DFT results

Within DFT-PBEsol, tetragonal InTe (space group I4/mcm, no. 140) (shear strain of +4.5% between the [001] and [100] directions) is found to have an E$_{strain}$ of 3.582 meV per atom and a τ$_{shear}$ of 0.825 GPa. Within DFT-r2SCAN, cubic CaF$_2$ (under uniaxial strain of +1.5% in the [110] direction, other dimensions fixed) is found to have an E$_{strain}$ of 0.871 meV per atom and a stress along the uniaxial loading direction (positive for tension) of 2.091 GPa. Within DFT-PBE, B2 Ca1 Li4 O6 (space group Pnnm, no. 58) (under biaxial strain of +1.5% in the (100) plane) is found to have an E$_{strain}$ of 1.448 meV per atom and a mean in-plane normal stress in the tension-positive convention of 1.821 GPa. Na3 Nb2 O9 Ta1 (space group P$\bar{3}$m1, no. 164) (under biaxial strain of +3% in the (0001) plane) was studied in DFT-PBE, where its E$_{strain}$ equals 20.05 meV per atom and its mean in-plane normal stress in the tension-positive convention equals 8.536 GPa. Within revPBE+D3(BJ), Mg1 O2 Zn1 (space group R$\bar{3}$m, no. 166) (+2% biaxial (0001) strain at constant perpendicular cell length) is found to have an E$_{strain}$ of 8.558 meV per atom and a mean in-plane normal stress in the tension-positive convention of 7.492 GPa. zinc-blende GaAs (space group F-43m) (-1.5% biaxial strain in the (001) plane) was studied in DFT-PBEsol, where its E$_{strain}$ equals 4.075 meV per atom and its mean in-plane normal stress in the tension-positive convention equals -1.825 GPa. ScSbSeTe2 (space group R3m) (-3% biaxial strain in the (0001) plane) was studied in PBE+D3(BJ), where its E$_{strain}$ equals 14.41 meV per atom and its mean in-plane normal stress in the tension-positive convention equals -2.858 GPa. C40 MoSi$_2$ (under biaxial strain of +2% in the (0001) plane) was studied in DFT-r2SCAN, where its E$_{strain}$ equals 13.47 meV per atom and its mean in-plane normal stress in the tension-positive convention equals 7.890 GPa.